First-principles data

We ran r2SCAN meta-GGA on La4(BH4)2(BO3)3(OH) in C2 and found that its electronic permittivity by r2SCAN is 3.33.

We ran r2SCAN meta-GGA on Sr3SnSe4 in R3m and found that its electronic permittivity by r2SCAN is 7.18.

We ran r2SCAN meta-GGA on Rb2ZnTiO4 in I-4 and found that its electronic permittivity by r2SCAN is 3.18.

We ran r2SCAN meta-GGA on NaLaHgSe3 in R3m and found that its electronic permittivity by r2SCAN is 6.89.

When Na2TlAlS4 in I-4 is calculated with r2SCAN meta-GGA, the electronic permittivity by r2SCAN is 4.47.

We ran r2SCAN meta-GGA on RbICl2 in R-3m and found that its electronic permittivity by r2SCAN is 3.32.

We ran r2SCAN meta-GGA on RbNaI2 in R-3m and found that its electronic permittivity by r2SCAN is 2.96.

We ran r2SCAN meta-GGA on TlF in P4/nmm and found that its electronic permittivity by r2SCAN is 4.47.

When InHI2 in Immm is calculated with r2SCAN meta-GGA, the electronic permittivity by r2SCAN is 5.24.

When CsLuMgS3 in Cmcm is calculated with r2SCAN meta-GGA, the electronic permittivity by r2SCAN is 4.28.

We ran r2SCAN meta-GGA on calcium yttrium oxoborate in Cm and found that its electronic permittivity by r2SCAN is 3.02.

When tricalcium dibismuthide in P-3m1 is calculated with r2SCAN meta-GGA, the electronic permittivity by r2SCAN is 8.83.

When RbAg2PO4 in I-42m is calculated with r2SCAN meta-GGA, the electronic permittivity by r2SCAN is 3.36.

When Rb2TeSe2 in Cmc21 is calculated with r2SCAN meta-GGA, the electronic permittivity by r2SCAN is 6.40.

We ran r2SCAN meta-GGA on Li4CuCl5 in Cmmm and found that its electronic permittivity by r2SCAN is 3.40.

We ran r2SCAN meta-GGA on LiScMo2O8 in P-3m1 and found that its electronic permittivity by r2SCAN is 3.59.

When RbLiCu2I4 in I222 is calculated with r2SCAN meta-GGA, the electronic permittivity by r2SCAN is 3.76.

We ran r2SCAN meta-GGA on Cs2SiAsP in P-1 and found that its electronic permittivity by r2SCAN is 5.48.

When Pb3(CN2)S2 in C2/m is calculated with r2SCAN meta-GGA, the electronic permittivity by r2SCAN is 8.60.

We ran r2SCAN meta-GGA on NbBO4 in I4_1/a and found that its electronic permittivity by r2SCAN is 6.08.

When La2TeF4 in R-3m is calculated with r2SCAN meta-GGA, the electronic permittivity by r2SCAN is 4.65.

When KLaF4 in I41/amd is calculated with r2SCAN meta-GGA, the electronic permittivity by r2SCAN is 2.24.

When InAlSb2 in P-4m2 is calculated with r2SCAN meta-GGA, the electronic permittivity by r2SCAN is 12.00.

We ran r2SCAN meta-GGA on magnesium indium selenide in Imma and found that its electronic permittivity by r2SCAN is 8.08.

When KLiTe in P4/nmm is calculated with r2SCAN meta-GGA, the electronic permittivity by r2SCAN is 4.12.

When NH4In2I3 in P3m1 is calculated with r2SCAN meta-GGA, the electronic permittivity by r2SCAN is 5.97.

When Tl2MgF4 in I4/mmm is calculated with r2SCAN meta-GGA, the electronic permittivity by r2SCAN is 3.32.

When CaAg2S2 in P-3m1 is calculated with r2SCAN meta-GGA, the electronic permittivity by r2SCAN is 6.45.

When ArAs2 in P6_3/mmc is calculated with r2SCAN meta-GGA, the electronic permittivity by r2SCAN is 5.82.

When KNa2BN2 in I4/mmm is calculated with r2SCAN meta-GGA, the electronic permittivity by r2SCAN is 3.01.

We ran r2SCAN meta-GGA on Ba2Ag2Te3 in R-3m and found that its electronic permittivity by r2SCAN is 7.12.

We ran r2SCAN meta-GGA on spinel Y2CdSe4 in Fd-3m and found that its electronic permittivity by r2SCAN is 6.40.